Calculated properties

When a vacancy of Si next to interstitial H in diamond cubic Si (Fd-3m) (charge 0, spin 1/2, about Cs symmetry, nucleus: Si with 3 Si at 2.34 Å, with the most spin) is calculated with PBEsol on HSE06 geometries (remark: the isotropic part lacks core polarization), the isotropic HFCC of ²⁹Si is -226 MHz and the ²⁹Si dipolar hyperfine coupling T (A∥ = a_iso + 2T) is -44.7 MHz.

When the bond scission of adsorbed COOH that gives CO* and OH* on the Si-terminated (111) surface of CoSi2 is calculated with r2SCAN+rVV10//rev-vdW-DF2 (remark: the same calculation in rev-vdW-DF2 missed its lab check), the intrinsic activation energy of the surface step, from the adsorbed reactant is 0.87 eV.

We ran r2SCAN meta-GGA on an O atom (bonded to 1 In, 1 Ga and 1 Zn; 3.34 Å from the defect) at an O vacancy (charge 0; the missing O was bonded to 2 In and 1 Ga; nearest metals Ga at 1.7 Å, In at 2.0 Å, In at 2.5 Å, Zn at 2.9 Å and In at 3.0 Å) in amorphous InGaZnO4 quenched at 270 K/ps (remark: such values missed their lab check; a learned potential made the glass) and found that its ¹⁷O quadrupole coupling C_Q (eQV_zz/h) is 4.29 MHz and its asymmetry parameter of the nuclear quadrupole interaction is 0.66.

We ran transition-state theory on r2SCAN+rVV10 on the reaction Si-O + HCl → Si-Cl + H-O of one molecule with one Si-O bond in porous OSG low-k dielectric (SiCOH) with Si:CH3 = 3:2 (represented by Si27C18O45H54) (for one representative 1.62 Å Si–O bond, attacked Si coordinated by 3 O and 1 C, leaving O by 2 Si, Si–O–Si angle 150°) (remark: not checked against measurements; the glass is a bond-switching model; may be several orders of magnitude too high; rough, as the saddle's unstable mode wasn't resolved; no tunnelling or back reaction) and found that its common logarithm of the rate constant in s⁻¹ at T = 25 °C, given a molecule neighboring the bond is -15.4 and its log₁₀ of the pseudo-first-order rate constant per bond in s⁻¹, in equilibrium with gas at 1 bar and 25 °C is -15.9.

We ran DFT-LDA on polar Pca2₁ HfO2 with cation-site fractions of 3.12% Sc and 3.12% Ta (zero stress, single Hf30ScTaO64 SQS, single domain, axis 1 ∥ long axis, axis 3 ∥ P (fluorite reference)) (remark: not checked against measurements) and found that its piezoelectric coefficient e33 is -1.45 C/m², its piezoelectric coefficient e31 is -1.31 C/m², its piezoelectric coefficient e32 is -1.37 C/m², its piezoelectric coefficient e15 is -0.17 C/m² and its piezoelectric coefficient e24 is 0.71 C/m².

We ran r2SCAN-D4//ωB97X-D3(BJ) on the gas-phase dissociative electron attachment e⁻ + AlMe2(StBu) → AlMe(StBu)⁻ + CH3 (remark: not checked against measurements) and found that its minimum energy thermochemically required for the reaction at 0 K is 1.95 eV.

When HI_ads → H_ads + I_ads on I-precovered Mo(110), with 6.2 × 10^14 I atoms/cm² already on the surface (1.12 nm² surface supercell) is calculated with RPBE//rev-vdW-DF2 (remark: the reactant is unbound in this method, so this means little), the intrinsic activation energy of the surface step, from the adsorbed reactant is 0.13 eV.

We ran HSE06 ΔSCF on r2SCAN+rVV10 geometries on a Cl atom (bonded to Zr) of intact adsorbed ZrCl4 on bare monoclinic-phase HfO2 (-111) substrate (adsorbed at an areal density of 0.76/nm²) (remark: its lab check passed, but had no case like this; partly dissociated, with a bond stretched by over 18%) and found that its EB(Cl 2p3/2) (adsorbate-free surface E_vac = 0, calibrated to one experimental line) is 203.83 eV.

We ran ωB97M-V//PBE0-D3(BJ) on the gas-phase reaction SiCl3(OiPr) → SiHCl3 + Me2CO (remark: not checked against measurements) and found that its Δ‡H at 298 K (one step) is 287.0 kJ mol⁻¹, its GTS − G_reactants at 298 K and 1 bar, single step is 289 kJ mol⁻¹, its GTS − G_reactants at 500 K and 1 bar, single step is 290 kJ mol⁻¹ and its GTS − G_reactants at 700 K and 1 bar, single step is 291 kJ mol⁻¹.

We ran r2SCAN+rVV10 on toluene adsorbed on hydroxylated α-Al2O3(0001), with 15.3 bridging OH per nm² (coverage 0.73 per nm², intact) and found that its deformation energy of the surface is 0.03 eV, its adsorbate strain energy (distortion/interaction analysis) is 0.00 eV, its interaction energy of adsorbate and substrate frozen in their adsorbed geometries is -0.67 eV and its non-local dispersion part of the adsorption energy is -0.39 eV.

We ran ωB97M-V//ωB97X-D3(BJ) on the gas-phase ion-pair formation e⁻ + InCl2(NEt2) → InCl2⁻ + NEt2⁺ (rearranged) + e⁻ (remark: not checked against measurements) and found that its minimum energy thermochemically required for the reaction at 0 K is 4.17 eV.

When one Mg atom filling a single Si vacancy 0.6 Å beneath the Co/Si-terminated (100) facet of CoSi is calculated with r2SCAN+rVV10 on rescaled rev-vdW-DF2 geometries (remark: the same calculation in rev-vdW-DF2 missed its lab check on pure metals; the slab may have a lower magnetic state; the clean slab may be magnetic), the E_sub (Mg replacing Si, solid Mg and Si as references) is 1.11 eV.

We ran a collision-limit estimate on PBE0-D3(BJ) on the gas-phase reaction Si(NHiPr)(NMe2)3 → Si(NMe2)3 + NHiPr (remark: not checked against measurements) and found that its log10 of an upper bound on the high-pressure rate constant in s⁻¹ at 200 °C is -25.0, its log10 of an upper bound on the high-pressure rate constant in s⁻¹ at 300 °C is -16.9 and its log10 of an upper bound on the high-pressure rate constant in s⁻¹ at 400 °C is -11.2.

We ran r2SCAN meta-GGA on a free-standing 0.68 nm thick (110) film of WSi2 (I4/mmm) (3 atomic layers, with 5.6 F atoms/nm² adsorbed in an ordered layer on the top face, 300 K, current along [1-1-1]) (remark: not checked against measurements; magnetic here, unlike the bulk, perhaps spuriously) and found that its width-normalized ballistic conductance at ΔEF = -0.2 eV is 4.62 G₀/nm, its width-normalized ballistic conductance at ΔEF = -0.1 eV is 4.05 G₀/nm, its width-normalized ballistic conductance at ΔEF = +0.1 eV is 4.13 G₀/nm and its width-normalized ballistic conductance at ΔEF = +0.2 eV is 3.98 G₀/nm.

We ran ωB97X-D3(BJ) on gaseous PbCl4⁺ (doublet, cation of: lead tetrachloride) and found that its shortest Pb–Cl bond length (central atom to ligand) is 2.299 Å, its longest Pb–Cl distance from the central atom to a ligand is 2.453 Å, its smallest angle subtended at lead by two bonded chlorine atoms is 66 ° and its largest ∠Cl–Pb–Cl is 126 °.

When the fourth transition state in the aqueous cleavage of the Si-N bond of Si(NH2)(OH)2-NHSiH3 (a cluster model of silicon nitride) by HF2⁻ (3 further explicit waters, etchant at 1 mol/L, associative path; at this point: Si-N breaks) is calculated with ωB97M-V/SMD//B3LYP-D4, the bond order (Wiberg) of the Si–N linkage to the departing fragment is 0.21, the IAO net charge q(Si) of the central atom is 1.87 e and the net atomic charge of the leaving N from IAO population analysis is -0.98 e.